Task: estimate the BEEF-vdW result for PdMgH (P213) (compare: mixture).
Answer: DFT formation energy E_form (BEEF-vdW) -0.354 eV per atom, BEEF-vdW ensemble standard deviation of the formation energy 0.072 eV per atom, ensemble uncertainty of the reaction energy for formation from the competing phases 47 meV atom⁻¹ and proportion of ensemble members predicting it to be more stable than the competing-phase mixture 0.0 %

Q: What does G0W0 with spin-orbit coupling give for CaHSI (Ima2)?
A: The calculated VBM–CBM gap is 6.0 eV.

Q: What does r2SCAN+rVV10 give for SnCaSiS4 (Pnma)?
A: The calculated VBM–CBM gap is 2.0 eV.

Task: estimate the r2SCAN+rVV10 result for Al6Li5H4 (R-3m).
Answer: mass per unit volume 1.89 g/cm^3, cohesive energy 2.91 eV per atom and electronic DOS g(EF) 0.162 per eV per atom

Q: What does DFT (PBE) give for PtRe3 (P63/mmc)?
A: The cell volume per atom is 15 Å³ per atom.

Q: What does r2SCAN+rVV10 give for K2TiOF4 (P4mm)?
A: The largest squared coupling factor of the longitudinal thickness mode is 31.5 %, the maximum longitudinal piezoelectric strain coefficient is 23.3 pC/N, the highest longitudinal piezoelectric stress constant is 2.67 C m⁻², the maximum e31,f is 0.49 C m⁻², the maximum piezoelectric voltage constant g33 is 121.6 mV m/N and the maximum piezoelectric energy-harvesting FOM (e31,f)²/(ε_0ε_r) is 3.8 GPa.

Task: estimate the r2SCAN meta-GGA result for OsRe (Pnma).
Answer: calculated VBM–CBM gap 0.0 eV

Task: estimate the r2SCAN, from the optical spectrum result for SnIn6Sc2C (R-3m).
Answer: conduction-electron plasma energy 5.43 eV